amorphous InGaZnO4 of low density (4.75 g/cm³), Ga atom (bonded to 4 O at 1.81 to 1.92 Å), defect-free, quenched sample 4; LAK on r2SCAN geometries (remark: such values missed their lab check; a learned potential made the glass); C_Q(⁷¹Ga): 32.0 MHz